DFT results

HSE06 predicts that HfPt2Cu [I4/mmm] has a density of electronic states g(E) within roughly 0.2 eV on either side of the Fermi level of 0.302 states/eV per atom and a Fermi-surface average of vF of 7.042 10⁵ m/s.

GGA-PBEsol gives a (100) surface slab of Ca4Sb2N (thickness: approx. 10 Å, indexing: ordered cell, substitution: Ba for outermost Ca) a density of electronic states g(E) within roughly 0.2 eV on either side of the Fermi level of 0.884 states/eV per atom.

r²SCAN gives Sc3Co2Si4 [C2/m] a density of electronic states g(E) within roughly 0.2 eV on either side of the Fermi level of 0.548 states/eV per atom.

r²SCAN+D3(BJ)-ATM gives the (100) facet of Pd8SnAs2 [P-1] (slab thickness = 8.9 Å) a density of electronic states g(E) within roughly 0.2 eV on either side of the Fermi level of 0.404 states/eV per atom.

HSE06 predicts that the (001) surface of TiVSn [I4/mmm] (14.3 Å film) has a density of electronic states g(E) within roughly 0.2 eV on either side of the Fermi level of 0.332 states/eV per atom.

r²SCAN+SOC gives the (100) surface of ScPt2Si2 [P4/nmm] (9.7 Å film) a density of electronic states g(E) within roughly 0.2 eV on either side of the Fermi level of 0.545 states/eV per atom.

vdW-DF predicts that the (11-20) facet of CaIn2 [P63/mmc] (slab thickness = 4.9 Å) has a density of electronic states g(E) within roughly 0.2 eV on either side of the Fermi level of 0.772 states/eV per atom.

MS1 predicts that the (101) facet of VSn2 [I4/mcm] (slab thickness = 10.3 Å) has a density of electronic states g(E) within roughly 0.2 eV on either side of the Fermi level of 0.595 states/eV per atom.